Calculated properties

Ga5Co6Nb in Cmmm, orthorhombic by r2SCAN meta-GGA => Nb 4d electron count per atom (filled states) 4.3, Nb 4d-band center vs. EF (occupied states) -3.48 eV, Co 3d electron count per atom (filled states) 7.9, Co 3d-band center vs. EF (occupied states) -2.24 eV, Ga 4s electron count per atom (filled states) 1.1, Ga 4s-band center vs. EF (occupied states) -7.85 eV
Al4In9La11 in Cmmm, orthorhombic by r2SCAN meta-GGA => average net Bader charge per La atom 1.15 e, average net Bader charge per In atom -1.09 e, average net Bader charge per Al atom -0.70 e
Cs2(PF6)F2 in C2/m by r2SCAN meta-GGA => spontaneous magnetization 0.050 T
PuPdCd2O6 in C2/m, monoclinic by r2SCAN meta-GGA => magnetic moment per atom 0.00 Bohr magnetons per atom
HfTb2Tl2S6 in C2/m, monoclinic by HSE06 hybrid DFT (remark: 4f levels left out) => calculated minimum vertical gap between the valence and conduction bands 2.89 eV, calculated fundamental gap including spin–orbit effects 2.14 eV, calculated Eg^dir (with SOC) 2.83 eV
SrGdCoO4 in I4mm by r2SCAN+U => in-plane (ab) electron effective mass 0.74 mₑ
Ni9Ga2Sb in P4/mmm by r2SCAN meta-GGA => magnetic moment per atom 0.00 Bohr magnetons per atom
Au2NaK3As2 in Pm, monoclinic by r2SCAN+rVV10 shifted to the HSE06 gap => calculated blueshift of the absorption onset from the bandgap 0.42 eV, direct optical absorption onset E_onset at 10 μm⁻¹ 2.06 eV, photovoltaic efficiency limit of a 0.5 μm film from direct optical transitions 22.1 %
Al3Er in R-3m, rhombohedral by r2SCAN meta-GGA => volume-normalised absorption cross-section of a small spherical particle in water over 400–700 nm 10 μm²/μm³, volume-normalised absorption cross-section of a small spherical particle in water over 700–1350 nm 4.0 μm²/μm³
IrCs4H6 in R-3c, rhombohedral by r2SCAN+rVV10 => ħω_p (intraband, unscreened) 2.05 eV, energy of the lowest-lying plasmon 1.39 eV, transparency window width above the plasmon energy 1.95 eV, solar absorptance of an opaque sample 80 %, fraction of daylight transmitted by a 10-nm-thick film 96 %, width of the photon-energy range with hyperbolic dispersion 0.01 eV
PdBaO3 in P6_3/mmc, hexagonal by r2SCAN meta-GGA => me* (DOS) 4.1 mₑ, conduction-band effective DOS at room temperature 2.1e+20 cm^-3, energy separation to the next conduction band 0.01 eV, mh 3.6 mₑ, hole DOS mass mdh 11 mₑ, valence-band effective DOS at room temperature 9.6e+20 cm^-3
SnCuMg3 in Pmma, orthorhombic by r2SCAN meta-GGA => calculated E_gap 0.00 eV
Zn8Cu4Sr in I4/mmm, tetragonal by r2SCAN meta-GGA => interband ε2 at 3 eV 10, interband ε2 at 5 eV 4.4
Ga3Pd12Fe in P4/mmm, tetragonal by r2SCAN meta-GGA => average QTAIM atomic volume of Fe 10.7 Å^3, average QTAIM atomic volume of Pd 15.6 Å^3, average QTAIM atomic volume of Ga 12.0 Å^3
Pt2TiHfCa in I-4m2, tetragonal by r2SCAN meta-GGA => interband ε2 at 0.5 eV 53, interband ε2 at 0.75 eV 44, interband ε2 at 1 eV 26, interband ε2 at 1.25 eV 22, interband ε2 at 1.5 eV 16, interband ε2 at 2 eV 13
SrCaSn2Br8 in P2/m by HSE06 hybrid DFT => calculated minimum vertical gap between the valence and conduction bands 3.25 eV, calculated fundamental gap including spin–orbit effects 3.17 eV, calculated Eg^dir (with SOC) 3.17 eV